Q: What does PBEsol give for a neutral Ir interstitial (Ir_i) in tetragonal Zr2Ir (I4/mcm, #140) (24-site supercell)?
A: The N(E) within ~0.4 eV of E_F is 0.970 states/eV per atom.